DFT results

At the r2SCAN level, vanadium(V) oxide (V2O5) (Pbam, #55) shows an electron effective mass m_n* (density of states) of 1.4 m₀, an effective density of states in the conduction band at room temperature of 4.3e+19 cm⁻³, an energy difference between the first and second conduction bands of 0.21 eV, a valence-band hole effective mass of 2.6 m₀, an effective hole mass for density of states calculations of 3.6 m₀ and an effective DOS N_v (T = 300 K) of 1.7e+20 cm⁻³. According to r2SCAN+rVV10, Fr2NaPuCl6 (Fm-3m, #225) has an electron effective mass m_n* (density of states) of 18 m₀, an effective density of states in the conduction band at room temperature of 2e+21 cm⁻³, an energy separation to the next conduction band of the same spin of 0.00 eV, an effective hole mass for density of states calculations of 24 m₀, an effective DOS N_v (T = 300 K) of 2.9e+21 cm⁻³ and an energy separation to the next valence band of the same spin of 0.22 eV. At the r2SCAN+rVV10 level, NaPdPaTe3 (Cmcm, #63) shows an electron effective mass m_n* (density of states) of 22 m₀, an effective density of states in the conduction band at room temperature of 2.6e+21 cm⁻³, an energy difference between the first and second conduction bands of 0.00 eV, a valence-band hole effective mass of 1.2 m₀, an effective hole mass for density of states calculations of 3.2 m₀ and an effective DOS N_v (T = 300 K) of 1.4e+20 cm⁻³. At the r2SCAN+rVV10 level, Cs2SnICl3 (I4mm) shows an electron effective mass m_n* (density of states) of 0.84 m₀, an effective density of states in the conduction band at room temperature of 1.9e+19 cm⁻³, an energy difference between the first and second conduction bands of 0.00 eV, a valence-band hole effective mass of 0.24 m₀, an effective hole mass for density of states calculations of 0.81 m₀ and an effective DOS N_v (T = 300 K) of 1.8e+19 cm⁻³. At the r2SCAN+rVV10 level, C5H5N9O6 (P-1, #2) shows an electron effective mass m_n* (density of states) of 4.9 m₀, an effective density of states in the conduction band at room temperature of 2.7e+20 cm⁻³, an energy difference between the first and second conduction bands of 0.08 eV, a valence-band hole effective mass of 6.0 m₀, an effective hole mass for density of states calculations of 11 m₀ and an effective DOS N_v (T = 300 K) of 9.7e+20 cm⁻³. At the r2SCAN+rVV10 level, BaSrCa2S4 (Imma, #74) shows an electron effective mass m_n* (density of states) of 0.46 m₀, an effective density of states in the conduction band at room temperature of 7.9e+18 cm⁻³, an energy difference between the first and second conduction bands of 0.10 eV, a valence-band hole effective mass of 0.91 m₀, an effective hole mass for density of states calculations of 1.2 m₀ and an effective DOS N_v (T = 300 K) of 3.3e+19 cm⁻³. According to r2SCAN, FrCuInF6 (Imma) has an electron effective mass m_n* (density of states) of 8.3 m₀, an effective density of states in the conduction band at room temperature of 6e+20 cm⁻³, an energy separation to the next conduction band of the same spin of 1.99 eV, a valence-band hole effective mass of 17 m₀, an effective hole mass for density of states calculations of 10 m₀ and an effective DOS N_v (T = 300 K) of 7.9e+20 cm⁻³. At the r2SCAN+U level, Fr3MoF8 (I-42m) shows an electron effective mass m_n* (density of states) of 2.2 m₀, an effective density of states in the conduction band at room temperature of 8.1e+19 cm⁻³, an energy separation to the next conduction band of the same spin of 0.63 eV, an absolute energy difference between the majority- and minority-spin conduction band edges of 0.41 eV, a valence-band hole effective mass of 19 m₀ and an effective hole mass for density of states calculations of 12 m₀. According to r2SCAN+rVV10, Na3LiTe2 (P-4m2, #115) has an electron effective mass m_n* (density of states) of 0.25 m₀, an effective density of states in the conduction band at room temperature of 3.1e+18 cm⁻³, an energy difference between the first and second conduction bands of 0.32 eV, a valence-band hole effective mass of 1.5 m₀, an effective hole mass for density of states calculations of 5.0 m₀ and an effective DOS N_v (T = 300 K) of 2.8e+20 cm⁻³. According to r2SCAN, AgMo2SbO8 (I-4, #82) has an electron effective mass m_n* (density of states) of 5.9 m₀, an effective density of states in the conduction band at room temperature of 3.6e+20 cm⁻³, an energy difference between the first and second conduction bands of 0.56 eV, a valence-band hole effective mass of 2.6 m₀, an effective hole mass for density of states calculations of 5.6 m₀ and an effective DOS N_v (T = 300 K) of 3.3e+20 cm⁻³. According to r2SCAN, strontium nitride hydride (Sr2NH) (R-3m, #166) has an electron effective mass m_n* (density of states) of 1.6 m₀, an effective density of states in the conduction band at room temperature of 4.9e+19 cm⁻³, an energy difference between the first and second conduction bands of 0.93 eV, a valence-band hole effective mass of 11 m₀, an effective hole mass for density of states calculations of 28 m₀ and an effective DOS N_v (T = 300 K) of 3.8e+21 cm⁻³. At the r2SCAN+rVV10 level, Ca3PuBr8 (R-3m, #166) shows an electron effective mass m_n* (density of states) of 0.78 m₀, an effective density of states in the conduction band at room temperature of 1.7e+19 cm⁻³, an energy separation to the next conduction band of the same spin of 0.00 eV, an absolute energy difference between the majority- and minority-spin conduction band edges of 0.31 eV, a valence-band hole effective mass of 43 m₀ and an effective hole mass for density of states calculations of 15 m₀.